Simulation summary

The reaction SiH3CH3(g) → SiH2CH3* + H* (dissociative adsorption) at the two atoms of one dimer (bare Ge and bare Ge) on clean Ge(001)-(2×1) (periodic surface cell, 2.56 nm²) was studied in r2SCAN+rVV10, where its length of the new Si-Ge bond in the product equals 2.38 Å and its length of the new H-Ge bond in the product equals 1.54 Å.

Within r2SCAN+rVV10, the reaction SiHCl3(g) → SiHCl2* + Cl* (dissociative adsorption; SiHCl2 goes to the Ge atom and Cl to the Si atom) at the two atoms of one dimer (bare Ge and bare Si) on Ge(001)-(2×1):H surface, apart from the reacting sites (periodic surface cell, 2.56 nm²) is found to have a length of the new Si-Ge bond in the product of 2.38 Å and a length of the new Cl-Si bond in the product of 2.08 Å.